DFT results

Calculations on Na2CrCl4 (space group P21/c) with r2SCAN+rVV10 yield a net magnetization of 0.00 μB per atom.